Computed values

## MoSi2 (space group #139), random distribution of silicon vacancies, 3.2 per 100 lattice sites, or 5% of the Si sites
PBEsol results
root-mean-square displacement of the atoms from their lattice sites: 0.05 Å
largest principal strain against the perfect crystal at equal volume (in any cell, uncertain by up to 2 points): 1.0 %

## Pd2Al3 (space group #164), random distribution of Al on the Pd sublattice, 6.0 per 100 lattice sites, or 15% of the Pd sites
PBEsol results
root-mean-square displacement of the atoms from their lattice sites: 0.13 Å
largest principal strain against the perfect crystal at equal volume (in any cell, uncertain by up to 2 points): 0.6 %

## W5Si3 (space group I4/mcm), randomly placed Si vacancies, 6.2 per 100 lattice sites, or 17% of the Si sites
PBEsol results
root-mean-square displacement of the atoms from their lattice sites: 0.08 Å
largest principal strain against the perfect crystal at equal volume (in any cell, uncertain by up to 2 points): 0.8 %

## W2N (space group #141), random distribution of Al on the W sublattice, 3.1 per 100 lattice sites, or 5% of the W sites
PBEsol results
root-mean-square displacement of the atoms from their lattice sites: 0.05 Å
largest principal strain against the perfect crystal at equal volume (in any cell, uncertain by up to 2 points): 0.9 %

## NiSi (space group #62), random distribution of nickel vacancies, 6.2 per 100 lattice sites, or 12% of the Ni sites
PBEsol results
remark: a cell changed shape, which a film might not allow
root-mean-square displacement of the atoms from their lattice sites: 0.14 Å
largest principal strain against the perfect crystal at equal volume (in any cell, uncertain by up to 2 points): 5.1 %

## Ta (space group Im-3m), randomly placed interstitial C atoms, 3.0 per 100 lattice sites
PBEsol results
root-mean-square displacement of the atoms from their lattice sites: 0.13 Å
largest principal strain against the perfect crystal at equal volume (in any cell, uncertain by up to 2 points): 0.8 %
mean number of Ta neighbors of an interstitial: 6

## CoSi2 (space group Fm-3m), randomly placed interstitial C atoms, 12.1 per 100 lattice sites, begun on the site that a DFT search chose
PBEsol results
remark: the interstitials may not be on their most stable site; the lattice partly rebuilt itself on relaxing; some light atoms bonded to each other; not fully relaxed
root-mean-square displacement of the atoms from their lattice sites: 0.33 Å
largest principal strain against the perfect crystal at equal volume (in any cell, uncertain by up to 2 points): 2.2 %
mean number of Si neighbors of an interstitial: 2.5
mean number of Co neighbors of an interstitial: 2

## TaC (space group #225), random distribution of W on the Ta sublattice, 2.9 per 100 lattice sites, or 6% of the Ta sites
PBEsol results
root-mean-square displacement of the atoms from their lattice sites: 0.01 Å
largest principal strain against the perfect crystal at equal volume (in any cell, uncertain by up to 2 points): 0.2 %

## Ru (space group P63/mmc), randomly placed interstitial N atoms, 3.1 per 100 lattice sites
PBEsol results
root-mean-square displacement of the atoms from their lattice sites: 0.06 Å
largest principal strain against the perfect crystal at equal volume (in any cell, uncertain by up to 2 points): 0.1 %
mean number of Ru neighbors of an interstitial: 6

## Mo3Si (space group #223), antisite mixing between the sublattices, long-range order parameter 0.50, where 1 is ordered and 0 random
PBEsol results
root-mean-square displacement of the atoms from their lattice sites: 0.11 Å
largest principal strain against the perfect crystal at equal volume (in any cell, uncertain by up to 2 points): 0.5 %

## HfN (space group #225), random distribution of Si on the Hf sublattice, 5.8 per 100 lattice sites, or 12% of the Hf sites
PBEsol results
root-mean-square displacement of the atoms from their lattice sites: 0.18 Å
largest principal strain against the perfect crystal at equal volume (in any cell, uncertain by up to 2 points): 0.4 %

## RuAl (space group #221), O atoms randomly occupying interstitial sites, 11.8 per 100 lattice sites
PBEsol results
root-mean-square displacement of the atoms from their lattice sites: 0.19 Å
largest principal strain against the perfect crystal at equal volume (in any cell, uncertain by up to 2 points): 1.0 %
mean number of Al neighbors of an interstitial: 2
mean number of Ru neighbors of an interstitial: 3

## TaN (space group #225), random distribution of H on the N sublattice, 12.0 per 100 lattice sites, or 24% of the N sites
PBEsol results
remark: the perfect host distorts too; part may come from the host's own distortion
root-mean-square displacement of the atoms from their lattice sites: 0.11 Å
largest principal strain against the perfect crystal at equal volume (in any cell, uncertain by up to 2 points): 0.7 %

## NiAl (space group #221), C atoms randomly occupying interstitial sites, 2.8 per 100 lattice sites, begun on the site that a DFT search chose
PBEsol results
remark: the interstitials may not be on their most stable site; many interstitials left their starting site
root-mean-square displacement of the atoms from their lattice sites: 0.14 Å
largest principal strain against the perfect crystal at equal volume (in any cell, uncertain by up to 2 points): 1.7 %
mean number of Al neighbors of an interstitial: 2.4
mean number of Ni neighbors of an interstitial: 3.7

## TiSi2 (space group #70), random distribution of B on the Si sublattice, 2.9 per 100 lattice sites, or 4% of the Si sites
PBEsol results
root-mean-square displacement of the atoms from their lattice sites: 0.09 Å
largest principal strain against the perfect crystal at equal volume (in any cell, uncertain by up to 2 points): 0.2 %

## Al2Y (space group Fd-3m), antisite disorder, long-range order parameter 0.01, where 1 is ordered and 0 random
PBEsol results
remark: the lattice partly rebuilt itself on relaxing; a cell changed shape, which a film might not allow
root-mean-square displacement of the atoms from their lattice sites: 1.4 Å
largest principal strain against the perfect crystal at equal volume (in any cell, uncertain by up to 2 points): 4.1 %